Calculated properties

[DFT-LDA] CsScS2 in #194, -4.5% [1-100] uniaxial strain: volume = 24 Å³ per atom
[PET-OMat-S (machine-learned potential)] BaSc2Ag3 in #123: formation energy = -0.2 eV per atom